## SiHF* on Ir(111)
rev-vdW-DF2 results
shortest bond from adsorbate Si to surface Ir: 2.36 Å
F-Si bond length within the adsorbate: 1.62 Å
Si-H bond length within the adsorbate: 1.50 Å